Compound & Symmetry & Method & Refractive index at 589 nm (perpendicular to the ab plane) & Refractive index at 589 nm (at 29° from b) & Refractive index at 589 nm (at 29° from a) \\
\hline
BiK3Pu2S6 & C2/m & r²SCAN+rVV10 shifted to the HSE06 gap & 2.15 & 2.35 & 2.38 \\